Within PET-OMat-S (machine-learned potential), the (100) surface of LaSnSe in P4/nmm (4.2 Å film) is found to have a surface energy of 0.52 J/m2. The (010) face of KNa2P in Pmmn (film 9.6 angstroms in thickness) was studied in PBEsol, where its surface energy equals 0.33 J/m2. Within PET-MAD-S 1.6 (machine-learned potential), the (001) face of Nb2W8Mo in C2/m (film 6.8 angstroms in thickness) is found to have a surface energy of 3.60 J/m2. Within PBEsol+D3(BJ), the (10-10) surface of CaSb in P63/mmc (8.2 Å film) (remark: doubtful: it includes the strain energy of another functional's geometry) is found to have a surface energy of 0.79 J/m2. The (100) face of Ag5Sn in C2/m (film 9.5 angstroms in thickness) was studied in mBEEF (remark: doubtful: it includes the strain energy of another functional's geometry), where its surface energy equals 0.59 J/m2. The (100) face of CuGaAl in P4/nmm (film 22.4 angstroms in thickness) was studied in r2SCAN+D3(BJ), where its surface energy equals 1.57 J/m2. Within rMS-RPBEl, the (110) face of YAlC in Cmcm (film 9.7 angstroms in thickness) (remark: doubtful: it includes the strain energy of another functional's geometry) is found to have a surface energy of 2.02 J/m2. The (110) face of Co2Si in Pnma (film 8.8 angstroms in thickness) was studied in PBEsol, where its surface energy equals 2.88 J/m2. Within r²SCAN, the (010) face of Ta2Rh3 in Fdd2 (film 9.8 angstroms in thickness) is found to have a surface energy of 2.88 J/m2. Within SevenNet-l3i5 (machine-learned potential), the (100) face of MgBeZn2O4 in I-42m (film 4.4 angstroms in thickness) is found to have a surface energy of 2.45 J/m2. Within MACE-MPA-0 (machine-learned potential), the (101) face of Rh2CoAl3 in P4/mmm (film 11.1 angstroms in thickness) is found to have a surface energy of 2.39 J/m2. Within PBEsol, the (110) surface of La3Pt2Cu4 in C2/m (7.9 Å film) is found to have a surface energy of 1.26 J/m2. The (010) face of Ba5ZnIn2 in Pbam (film 14.1 angstroms in thickness) was studied in SevenNet-0 (machine-learned potential), where its surface energy equals 0.07 J/m2. The (010) surface of Sr2ScBiO6 in P21/c (11.6 Å film) was studied in r2SCAN+D3(BJ)-ATM, where its surface energy equals 1.44 J/m2. The (010) face of KCN in Cc (film 10.9 angstroms in thickness) was studied in PET-OMAD-S (machine-learned potential) (remark: doubtful: the cell isn't fully relaxed), where its surface energy equals 0.17 J/m2. The (11-20) face of AgAlSe2 in R-3m (film 5.6 angstroms in thickness) was studied in r²SCAN, where its surface energy equals 0.44 J/m2. The (100) face of Hf5CN4 in C2/m (film 4.6 angstroms in thickness) was studied in MACE-MPA-0 (machine-learned potential), where its surface energy equals 2.56 J/m2. Within MACE-MPA-0 (machine-learned potential), the (110) surface of TaMo2Si6 in C2/m (8.5 Å film) is found to have a surface energy of 2.19 J/m2. The (100) surface of Mn2Ga5 in P4/mbm (8.7 Å film) was studied in BEEF-vdW (remark: doubtful: it includes the strain energy of another functional's geometry), where its surface energy equals 1.05 J/m2. The (100) surface of Fe2Pt4Ni3 in C2/m (7.8 Å film) was studied in HSE06 (remark: doubtful: it includes the strain energy of another functional's geometry), where its surface energy equals 1.85 J/m2. The (100) face of AgZn2BO4 in I-42m (film 9.5 angstroms in thickness) was studied in LDA (remark: doubtful: it includes the strain energy of another functional's geometry), where its surface energy equals 1.80 J/m2. The (001) face of K3WS4 in I-43m (film 19.0 angstroms in thickness) was studied in MACE-MPA-0 (machine-learned potential), where its surface energy equals 0.21 J/m2. The (110) face of Ti4TaRu5 in P4/mmm (film 4.3 angstroms in thickness) was studied in r²SCAN, where its surface energy equals 2.51 J/m2. Within HSEsol, the (10-11) face of Ru2Pt3 in R-3m (film 7.0 angstroms in thickness) (remark: doubtful: it includes the strain energy of another functional's geometry) is found to have a surface energy of 2.70 J/m2.